Compound; Symmetry; System; Theory; Remark; Isotropic hf interaction constant a of ⁶⁹Ga [MHz]; ⁶⁹Ga anisotropic hyperfine parameter b (A∥ = a + 2b) [MHz]
wurtzite GaN; No. 186; scandium atom occupying a gallium lattice site adjacent to a nitrogen interstitial, charge +2, spin 1/2, about Cs symmetry, nucleus: Ga with 4 N at 1.89 to 2.04 Å, 2.04 Å from the atom with the most spin, mean of 2 alike; DD-PBE0 on HSE06 geometries; the isotropic part lacks core polarization; 31.2; 21.3